Simulation summary

Ta2NbAu6Ga3 in Cmmm by HSE03 (remark: doubtful: the cell and its end members may not have kept one structure) -> NbAu2Ga–TaAu2Ga mixing energy (P4/mmm endmembers as reference) -1.133 meV/atom